DFT results

Crystal	Symmetry	Case	Theory	Result
Se$_4$VZr	Pc	neutral selenium vacancy (Vac$_{Se}$) (site 4 of 4), 24-site supercell	DFT (PBEsol)	density of states within about 0.4 eV of the Fermi level 0.387 states/eV per atom; spin polarisation near the Fermi level 83.09 %; net spin moment of the cell 6 μB; largest spin moment on one atom 1.497 μB
IrPtO4	Cmmm	F substituting for O (next to 1 Ir and 2 Pt), 1 in 16	DFT-LDA	density of states within about 0.4 eV of the Fermi level 0.557 states/eV per atom
CrN$_2$Na	I$\bar{4}$2d	neutral sodium antisite on the chromium site (Na$_{Cr}$), 32-site supercell	WC	density of states within about 0.4 eV of the Fermi level 0.243 states/eV per atom; spin polarisation near the Fermi level 11.31 %; net spin moment of the cell 1.25 μB; largest spin moment on one atom 0.632 μB
C$_3$Hf$_2$NZr$_2$	R$\bar{3}$m	neutral zirconium vacancy (V$_{Zr}$), 32-site supercell	r2SCAN meta-GGA	density of states within about 0.4 eV of the Fermi level 0.240 states/eV per atom